Simulation summary

crystal; symmetry; case; theory; calculated electronic band gap [eV]
Rb₂AgTaS₄(010); Fddd; 13.5 Å film; DFT-HSE06; 3.0